Calculations on ErSF [P4/nmm] with r2SCAN (remark: without LO-TO splitting) yield a top optical phonon of 378 cm⁻¹.

Calculations on holes in the valence band of SrP [P-62m] with HSE06 + spin-orbit coupling yield a highest power factor over relaxation time (300 K) of 6.2 ×10¹⁰ W/(m K² s), a highest power factor over relaxation time (600 K) of 16 ×10¹⁰ W/(m K² s) and a highest power factor over relaxation time (900 K) of 26 ×10¹⁰ W/(m K² s).

Calculations on AlZr3C2 MAX phase with r2SCAN yield a mean on site force constant (Zr) of 256 N/m, a mean on site force constant (Al) of 62 N/m and a mean on site force constant (C) of 211 N/m.

With HSE06, we obtain for holes in the valence band of SnAuTb [P63mc] a Seebeck coefficient at 300 K (doping 1e+18 per cm³) of -14 μV/K, a Seebeck coefficient at 300 K (doping 1e+19 per cm³) of -14 μV/K, a Seebeck coefficient at 300 K (doping 1e+20 per cm³) of -11 μV/K and a Seebeck coefficient at 300 K (doping 1e+21 per cm³) of 2 μV/K.

With r2SCAN, we obtain for Cd3ZnO4 [P-43m] a rms displacement along one axis at 0 K (Cd) of 0.043 Å, a rms displacement along one axis at 0 K (Zn) of 0.045 Å and a rms displacement along one axis at 0 K (O) of 0.058 Å.

With HSE06 + spin-orbit coupling, we obtain for conduction electrons in ilmenite sodium bismuthate [R-3] a highest power factor over relaxation time (300 K) of 2.6 ×10¹⁰ W/(m K² s), a highest power factor over relaxation time (600 K) of 7.1 ×10¹⁰ W/(m K² s) and a highest power factor over relaxation time (900 K) of 13 ×10¹⁰ W/(m K² s).

With HSE06 + spin-orbit coupling, we obtain for holes in the valence band of Ag2YSbS4 [P2/m] a Seebeck coefficient at 600 K (doping 1e+18 per cm³) of 524 μV/K, a Seebeck coefficient at 600 K (doping 1e+19 per cm³) of 335 μV/K, a Seebeck coefficient at 600 K (doping 1e+20 per cm³) of 195 μV/K and a Seebeck coefficient at 600 K (doping 1e+21 per cm³) of 80 μV/K.

With r2SCAN, we obtain for Sc4Y3LaO12 [Pm] (remark: signs depend on the cell's orientation) an electrons' part of the Pockels coefficient (r42) of 0.00 pm/V, an electrons' part of the Pockels coefficient (r23) of 0.00 pm/V, an electrons' part of the Pockels coefficient (r62) of 0.06 pm/V, an electrons' part of the Pockels coefficient (r21) of 0.06 pm/V, an electrons' part of the Pockels coefficient (r33) of -0.06 pm/V and an electrons' part of the Pockels coefficient (r13) of 0.06 pm/V.

Calculations on holes in the valence band of Ti3La2K2O10 [I4/mmm] with HSE06 + spin-orbit coupling yield a Seebeck coefficient at 300 K (doping 1e+18 per cm³) of 740 μV/K, a Seebeck coefficient at 300 K (doping 1e+19 per cm³) of 542 μV/K, a Seebeck coefficient at 300 K (doping 1e+20 per cm³) of 344 μV/K and a Seebeck coefficient at 300 K (doping 1e+21 per cm³) of 154 μV/K.

With r2SCAN, we obtain for CaNb2O6 (calcium metaniobate) [C2/m] (at a temperature of 300 K) a lattice thermal conductivity of 6.7 W/(m K), an isotopically pure lattice thermal conductivity of 6.8 W/(m K), a lattice thermal conductivity in 100 nm grains of 4.8 W/(m K), a lattice thermal diffusivity of 3.0 mm²/s, an isochoric heat capacity of 2.27 MJ/(m³ K) and a heat capacity weighted anharmonic linewidth percent of frequency of 2.2.

Calculations on SnZnF4 [P-1] with r2SCAN yield a highest phonon frequency of 504 cm-1, a highest longitudinal phonon frequency at gamma of 502 cm-1, a mean phonon frequency of 219 cm-1, a Debye temperature of the mean phonon frequency of 420 K, a widest phonon gap of 0 cm-1 and a zero point energy of 40.7 meV/atom.

With r2SCAN, we obtain for PdK2S2 [Immm] (at a temperature of 600 K) a frequency below which heat is carried in 100 nm grains (50%) of 72 cm-1 and a frequency below which heat is carried in 100 nm grains (90%) of 149 cm-1.